With r2SCAN, we obtain for Bᵢ in tetragonal Bi1 Ge5 La8 (I4̄) a binding energy of a single interstitial B atom of -0.87 eV, a relaxation volume of one B interstitial of 7.8 Å3 and a difference in total cell magnetic moment (with minus without one interstitial B atom) of 0.00 μB.

Calculations on rhombohedral O6 Sb1 Sc1 Zn2 (R3) with r2SCAN+U, scaled to measurement yield a r2SCAN+U-derived photon energy of Mn(II) emission of 1.78 eV.

With r2SCAN+rVV10, we obtain for orthorhombic Au2 Ge1 Se4 Sr1 (I222) an enthalpy of formation of -0.71 eV per atom.

With r2SCAN+rVV10, we obtain for Hᵢ in orthorhombic Ba8 Pt5 (Amm2) a binding energy of a single interstitial H atom of 0.61 eV, a relaxation volume of one H interstitial of 2.1 Å3 and a difference in total cell magnetic moment (with minus without one interstitial H atom) of 0.00 μB.